First-principles data

crystal; case; theory; remark; lower bound on log10 of the ratio of uptake rates, W(110) to Si3N4, at 150 °C; lower bound on log10 of the ratio of uptake rates, W(110) to Si3N4, at 250 °C; lower bound on log10 of the ratio of uptake rates, W(110) to Si3N4, at 350 °C; upper limit of log10(R_W(110)/R_Si3N4) for uptake at 150 °C; upper limit of log10(R_W(110)/R_Si3N4) for uptake at 250 °C; upper limit of log10(R_W(110)/R_Si3N4) for uptake at 350 °C
pristine W(110) compared with an amorphous Si3N4 surface carrying 4.3 NH2 and 4.3 NH groups per nm²; "initial uptake of HfCl4 after the inhibitor trimethylamine (100 Pa; a full layer wherever it stays), precursor at 10 Pa"; transition-state theory on optB88-vdW//r²SCAN+rVV10 (no better than guessing on published processes); "r2SCAN+rVV10 missed its lab check on sticking probabilities; first steps on ideal surfaces, not a film's selectivity; one patch of a glass that a learned potential made; the limits are for a further step that takes 1 s or no time; the slab has a lower form; this approach missed its lab check on selectivity; uptake on Si3N4 may be too high; uptake on W(110) is rough"; -7.9; -9.8; -11.1; -2.2; -2.6; -2.9